Calculated properties

Task: estimate the r²SCAN result for an O atom (bonded to 1 In and 3 Zn; to 1 In and 2 Zn without the defect; 3.88 Å from the defect) at interstitial H (charge -1; as a hydroxyl; nearest metals Zn at 2.3 Å, In at 2.5 Å, Zn at 2.5 Å, Zn at 2.7 Å and In at 3.0 Å) in amorphous InZnO_x (In/Zn = 1/1) (remark: such values missed their lab check; a learned potential made the glass; it may ionize in a larger cell; metals trap two of the electrons, and in HSE06 such forms are almost never as stable as charge +1; includes a lasting rearrangement of the glass).
Answer: quadrupole coupling C_Q of ¹⁷O -3.70 MHz and field-gradient asymmetry η 0.85

Task: estimate the HSE06 result for the (Be_Ga + Cl_O) complex in monoclinic Ga2O3 (minimum-energy configuration at every charge state) (remark: the supercell may bias an open shell's anisotropy; a charge isn't stable at this strain; not checked against measurements).
Answer: transition level above the valence band top at -2% biaxial strain in the (001) plane (+1/0) 0.387 eV

Q: What does rev-vdW-DF2 give for one I atom filling a single Al vacancy 4.2 Å beneath the Al/Ru-terminated (110) facet of RuAl (remark: this method missed its lab check on pure metals)?
A: The substitution energy (I taken from gaseous HI minus ½ H2, Al returned to solid Al) is 3.05 eV.

Task: estimate the PBEsol ΔSCF on HSE06 geometries result for an added Cl atom (bonded to 1 Ga at 2.19 Å and 1 Al at 2.58 Å with an angle of 138°; 0.9 Å into the amorphous Al2SiO5 from the interface at the Ga face (0001) of GaN) at a Ga dangling bond (backed by three N) with added Cl (charge 0; 0.1 Å into the GaN from the interface at the Ga face (0001) of GaN) in a stack of Al2SiO5/GaN(0001) stack (remark: atoms' shifts narrowly missed their lab check; one small model of the interface; includes a wider rearrangement of the stack).
Answer: core-level Cl 2p3/2 binding energy (from the valence band maximum of GaN, calibrated to one measured line) 197.40 eV

Q: What does r²SCAN+rVV10 give for one Cl2 molecule in amorphous-phase GeSe2 (remark: not checked against measurements; a learned potential made the glass; for the intact gas, which may also react with the glass; in some cells the gas is partly an ion, which semilocal DFT favours)?
A: The solution energy at the lowest site (from the free gas, negative if bound, median over 5 cells) is -0.60 eV and the solution energy at the lowest site with zero-point energy (from the free gas, negative if bound, median over 5 cells) is -0.59 eV.

Q: What does PBEsol give for an ordered alloy with oxygen at a site fraction x = 1/16 on the germanium sublattice of Ge in Fd-3m (neutral orthorhombic Imm2 Ge15O under [11-2] shear loading on (111), otherwise stress-free) (remark: the cell distorts with no load, and only one orientation of that was followed)?
A: The true shear stress (at 1.4% shear strain) is 0.42 GPa, the true shear stress (at 3.5% shear strain) is 1.02 GPa, the true shear stress (at 7% shear strain) is 1.88 GPa, the true shear stress (at 10.5% shear strain) is 2.57 GPa, the true shear stress (at 14% shear strain) is 3.07 GPa and the true shear stress (at 17.5% shear strain) is 3.38 GPa.

Q: What does harmonic transition-state theory on optB88-vdW//rev-vdW-DF2 give for the reaction Al(CH3)2(Cp)* → Al(CH3)(Cp)* + CH3* on Al-terminated NiAl(100) (remark: the same calculation in rev-vdW-DF2 missed its lab check on barriers; an adsorbate's ring lies on the surface, and has nearly left its metal)?
A: The log10 of the forward rate constant in s⁻¹ (200 °C) is 8.2, the log10 of the forward rate constant in s⁻¹ (300 °C) is 9.1, the log10 of the forward rate constant in s⁻¹ (400 °C) is 9.8 and the log10 of the backward rate constant in s⁻¹ (300 °C, per site at unit coverages) is 5.1.

Task: estimate the LC-ωPBE-D3(BJ)/SMD//B3LYP-D4 result for the reaction in which peracetic acid oxidizes the Si–Sn bond of the SiGeSn model cluster SiH3–SnH3 in water (1 M etchant, +3 explicit H2O, multi-step oxidation) (remark: this method missed its lab check; the change with temperature is unreliable).
Answer: log10 of the Eyring rate per bond in s⁻¹ (80 °C, 1 mol/L of etchant) -5.5

Q: What does r²SCAN + harmonic transition-state theory give for a Ge dangling bond backed by two O and one Ge near the GeO2/Ge(001) interface (model 2) (1.1 Å into the amorphous GeO2 from interface 1, total charge 0, reaction: Ge-H → bare Ge + H on a nearby anion) (remark: one path at one site in one model; only H's modes are counted; no tunnelling; not checked against measurements)?
A: The kinetic isotope effect on the forward rate, hydrogen over deuterium (at 125 °C) is 2.3 and the kinetic isotope effect on the forward rate, hydrogen over deuterium (at 400 °C) is 1.8.

Q: What does r²SCAN give for phosphorus hopping between interstitial positions in cubic Y2O3 (path: the lowest for long-range travel, charge -1) (remark: a rival form or path lies close; not checked against measurements)?
A: The lowest principal value of the saddle's elastic dipole less the ground state's orientation average (positive if it expands the crystal) is -4.1 eV, the middle principal value of the saddle's elastic dipole less the ground state's orientation average (positive if it expands the crystal) is 1.7 eV and the highest principal value of the saddle's elastic dipole less the ground state's orientation average (positive if it expands the crystal) is 13.5 eV.

Q: What does r²SCAN+rVV10 give for P42/nmc tetragonal Hf0.5Zr0.5O2:(Y,Cl), Y on 6.25% of cation sites, Cl on 3.12% of anion sites (relaxed lattice parameters and positions (zero stress), one Hf15Zr15Y2O62Cl2 SQS, no configurational averaging) (remark: the tetragonal cell is distorted, and is tetragonal only on average)?
A: The mean Born effective charge of Y is 3.96 e, the mean Born effective charge of Hf is 5.24 e, the mean Born effective charge of Zr is 5.35 e, the mean Born effective charge of O is -2.65 e and the mean Born effective charge of Cl is -1.19 e.

Task: estimate the r²SCAN result for P substituting for Al at the coincidence interface of Al3Sc(111) with Si-terminated 3C-SiC(111) (A = 1.16 nm² per solute, coincidence lattice of 4:13 surface meshes, azimuthal rotation 13.9°, SiC strained by 4.1% and 4.1%) (remark: not checked against measurements; an idealized interface, with no sites tried inside the SiC; the conductor would break within itself first; includes a transfer of charge that parted faces wouldn't have).
Answer: free-surface segregation energy from a substitutional site in bulk Al3Sc (negative if bound) (solute on the SiC fracture surface) -0.92 eV